compound; space group; system; method; remark; result
lead manganese chloride PbMn2Cl6; P-31m; (11-20) facet, 12.9 Å film; r2SCAN; -; electron affinity (EA) 3.61 eV
Ag-Zn-In compound Ag2ZnIn; I4/mmm; (100) facet, 4.1 Å film; PBEsol; doubtful; density of states N(E) averaged over approximately E_F ± 0.2 eV 0.488 states/eV per atom
magnesium zirconium titanium nitride Mg2ZrTiN4; P2/m; neutral Zr monovacancy, 48-atom cell; r2SCAN+D3(BJ); doubtful: the moment doesn't fit the electron count, so bands are partly filled on this k-mesh; "total magnetic moment per cell 2.682 Bohr magnetons; maximum atom-resolved spin moment 0.543 Bohr magnetons"
Fe-Ga compound FeGa4; Im-3m; -; r2SCAN; -; unit-cell parameter a 5.539 Å
RuIrO4; Cmmm; -; OFR2; -; density of states N(E) averaged over approximately E_F ± 0.4 eV 0.488 states/eV per atom
hafnium disulphide(001) surface; Fd-3m; 7.7 Å film; LDA; -; valence band maximum below the vacuum level 5.96 eV
Y3PdAg2; P4/mmm; (110) surface, 7.5 Å film; r2SCAN; -; density of states N(E) averaged over approximately E_F ± 0.2 eV 0.812 states/eV per atom
In5GaP4Sb2; C222; neutral In monovacancy (site 1 of 3), 24-atom cell, from the pure elements; PBEsol; doubtful: it relaxed to a cell whose proportions differ from the given one's by over 8%; energy of formation 2.11 eV
lead tin sulfide Pb3SnS4; P-1; -; TPSSh; -; "calculated largest spacing between adjacent energy levels near the Fermi level 0.570 eV; calculated HOMO-LUMO gap 0.570 eV"
MgY2SiO6; R-3; neutral Si monovacancy, 40-atom cell, from the pure elements; r2SCAN+D3(BJ); -; energy of formation 15.28 eV
Ca-Au-Sn compound Ca3Au4Sn; R-3m; neutral Ca monovacancy (8-fold site), 32-atom cell; r2SCAN; -; density of states N(E) averaged over approximately E_F ± 0.4 eV 0.355 states/eV per atom
HfZr3C2S2; P3m1; Br at the S position (next to 3 Hf and 3 Zr), 1 in 8; BEEF-vdW; -; substitution energy 2.28 eV
Ni-Al compound NiAl2; Fm-3m; -; PBEsol; -; bulk modulus 120 GPa
La4NP2Bi; Cmcm; -; r2SCAN; -; density of states N(E) averaged over approximately E_F ± 0.4 eV 0.171 states/eV per atom
lead cadmium mercury selenide PbCd2HgSe4; I-42m; -; MACE-MPA-0 (machine-learned potential); -; "Voigt–Reuss–Hill shear modulus 5.79 GPa; Young's modulus E in the Hill approximation 16.44 GPa; elastic stiffness c11 41.31 GPa; elastic stiffness c12 31.07 GPa; elastic stiffness c13 30.78 GPa; elastic stiffness c33 39.91 GPa"
K2MnGeF6(10-10) surface; R-3; 5.2 Å film; HSE12; -; valence band maximum below the vacuum level 5.23 eV